First-principles data

* TiCuAl4 (space group I4/mmm, No. 139), Fe_Cu, 1 of 4 replaced: PBEsol cell parameter a 6.333 angstrom, length of lattice vector c 5.420 angstrom, doped-site bond distance d_avg, averaged over the 10 nearest neighbours 2.601 angstrom, lattice volume change on a per-atom basis -0.636 %
* PdAg2F5 (space group P-1, No. 2), neutral V_Pd, 32-site supercell: r2SCAN calculated energy separation between the highest filled and lowest empty states 0.051 eV
* (010)-oriented In4PAs3 surface (space group Cm, No. 8), slab thickness = 6.4 Å: r2SCAN calculated bandgap energy 0.78 eV
* Pd5Ni (space group P4/mmm, No. 123): WC N(E) within ~0.2 eV of EF 1.857 states/eV per atom, spin polarization near the Fermi level -32.17 %, largest on-site spin moment 0.887 μ_B
* Ti2CoNiSi2 (space group Pmc21, No. 26): r2SCAN (remark: doubtful: the average over energy may be far from the value at the Fermi level itself, and can even change the other way) N(E) within ~0.4 eV of EF 0.672 states/eV per atom
* RuCo4Al5, (101) film, about 11 Å thick ({510} on the underlying cubic axes), with Ge for the outermost Al: r2SCAN N(E) within ~0.2 eV of EF 0.386 states/eV per atom, spin polarization near the Fermi level 15.95 %, largest on-site spin moment 1.876 μ_B
* AgCdInS3 (space group Cm), (010) surface, 8.1 Å film: PBEsol surface energy γ 0.39 J/m²
* AgCd2InS4 (space group I-42m, No. 121), Pb_In, 1 of 5 replaced: PBEsol (remark: doubtful: the moment doesn't fit the electron count, so bands are partly filled on this k-mesh) calculated largest energy gap near the Fermi level 0.333 eV, calculated energy separation between the highest filled and lowest empty states 0.000 eV
* Sc4In3N7 (space group Imm2, No. 44), C_N (site 3 of 7), 1 of 14 replaced: r2SCANh (remark: doubtful) total spin moment ms of the cell 0.500 μ_B, largest on-site spin moment 0.202 μ_B
* Sc4TiN4 (space group I4/m, No. 87), Zr_Sc, 1 of 16 replaced: PBEsol ΔE_sub 0.17 eV
* (100)-oriented SrMgAg surface (space group P4/nmm, No. 129), slab thickness = 4.5 Å: PET-OMat-S (machine-learned potential) surface energy γ 0.51 J/m²
* Ni3InSnS2 (space group R-3m): PBEsol N(E) within ~0.4 eV of EF 0.483 states/eV per atom
* ZrMnPt2 (space group P4/mmm, No. 123), neutral C_i, supercell size: 32 atoms, reference: pure elements: r2SCAN ΔEf 1.69 eV
* γ-GaSe (space group R3m), Zr substituting for Ga (site 1 of 2), 1 in 14: r2SCAN+D3(BJ) ΔE_sub 0.82 eV
* Nb2Cr3Si (space group P63/mmc, No. 194): HSE06 N(E) within ~0.4 eV of EF 0.317 states/eV per atom
* wurtzite CdTe (space group P63mc), Ir substituting for Cd, 1 in 18: HLE16 total spin moment ms of the cell 3.007 μ_B, largest on-site spin moment 1.626 μ_B
* Ti3Au4 (space group I4/mmm, No. 139): PBEsol+DMFT long-time d-shell moment in the paramagnet (maximum over sites) 0.424 μ_B, highest instantaneous on-site magnetic moment of the d electrons 1.690 μ_B, mass enhancement m*/m 1.332
* ZrTa3Nb4 (space group P4/mmm, No. 123), neutral V_Ta (site 2 of 3), supercell size: 32 atoms, reference: pure elements: HSE06 (remark: doubtful: it includes the strain energy of another functional's geometry) ΔEf 2.56 eV
* FeWO4Cl (space group P4/nmm, No. 129), isolated sheet, 2 ML: r2SCAN (remark: not the ground state) largest on-site spin moment 4.068 μ_B
* (101)-oriented VMo4Si3 surface (space group I4/mcm, No. 140), slab thickness = 10.7 Å: HSE06 calculated bandgap energy 0.00 eV
* W (space group Pm-3n, No. 223), Cd_W (14-fold site), 1 of 32 replaced: HSE06 N(E) within ~0.4 eV of EF 0.326 states/eV per atom
* Al2O3 (space group C2/c), (010) surface, 8.6 Å film: HSEsol calculated direct gap Eg,dir 5.223 eV; vs experiment: bulk Al2O3 (sapphire, R-3c): band gap = 9.0 eV (300 K)
* (010)-oriented Cs2NH5 surface (space group Cm, No. 8), slab thickness = 8.8 Å: PBEsol surface energy γ 0.14 J/m²
* (110)-oriented CoPt8 surface (space group I4/mmm, No. 139), slab thickness = 17.5 Å: GAM total magnetic moment per atom 0.59 μ_B/atom
* TaSnPt2Se8 (space group Pm, No. 6), neutral V_Se (site 5 of 8), supercell size: 24 atoms, reference: pure elements: MACE-MPA-0 (machine-learned potential) (remark: doubtful: it includes the strain energy of another functional's geometry) ΔEf 1.53 eV
* γ′-Ni3Al, Sb_Al, 1 of 8 replaced: PBEsol (remark: doubtful) total spin moment ms of the cell 4.086 μ_B
* Mo2Pd3 (space group I4/mmm), (110) surface, 5.8 Å film: PET-OMat-S (machine-learned potential) surface energy γ 2.20 J/m²
* V5RhPt4 (space group P4/mmm): HSE06 (remark: doubtful: it includes the strain energy of another functional's geometry) formation energy from the elements -0.63 eV/atom
* InGa5N5Sb (space group P3m1, No. 156), neutral V_Ga (site 2 of 5), supercell size: 36 atoms, reference: pure elements: HSE06 (remark: doubtful: it includes the strain energy of another functional's geometry) ΔEf 1.17 eV
* SrCo2Sb2 (space group I4/mmm), (100) surface, 8.6 Å film: HSE06 calculated bandgap energy 0.00 eV
* L10 NiFe (space group P4/mmm), Ta substituting for Fe, 1 in 16: PBEsol N(E) within ~0.4 eV of EF 0.800 states/eV per atom, spin polarization near the Fermi level -26.33 %, total spin moment ms of the cell 45.78 μ_B, largest on-site spin moment 2.608 μ_B
* Ti3Mo2Ni (space group P4/mmm, No. 123), neutral V_Ti (8-fold site), 24-site supercell: r2SCAN mean outward displacement of first-shell atoms from the defect site -0.066 angstrom, largest displacement of a host atom 0.067 angstrom